DFT results

CuIn2GeO6 (Pnma, orthorhombic); DFT-r2SCAN; computed minimum direct band gap 1.41 eV
MnAlF7 (manganese aluminum fluoride) (Pmmn, orthorhombic); r2SCAN+U; computed minimum direct band gap 2.44 eV
TiSnO4 (titanium tin oxide) (Cmmm, orthorhombic); DFT-HSE06; computed minimum direct band gap 3.40 eV
(H3O)2KV3(HF)6F18 (R-3, rhombohedral); DFT-HSE06; computed minimum direct band gap 5.23 eV; mass density 1.89 g/cm^3; energy relative to competing phases 10 meV/atom